Computed values

Within r2SCAN + one-dimensional multiphonon theory with HSE06 coupling, an O self-interstitial in monoclinic hafnium(IV) oxide (net magnetization 0 μB (q = +2), 1 μB (q = +1)) (remark: one charge would lose its carrier to a band; the host also self-traps holes; such values missed their lab check badly, and real capture can be far faster) is found to have a direct multiphonon hole capture cross-section at 300 K, charge state +1 of 4.4e-23 cm².